## freestanding (100)-oriented tetragonal Hf$_{0.5}$Zr$_{0.5}$O$_{2}$ (P42/nmc) thin film with a thickness of 5 cation layers, indexing cell: 3.6 × 3.6 × 5.2 Å, cation order: alternating Hf/Zr planes, adsorbates: none
r2SCAN+rVV10 results
remark: not checked against measurements; it may have no barrier to the lower form; only metastable
surface energy (mean of both faces): 1.90 J/m2
energy relative to the bulk monoclinic (P21/c) phase: 972.9 meV per cation
energy above the lowest structure found for this film: 64 meV per cation
magnitude of the difference between its faces' vacuum levels: 0.00 eV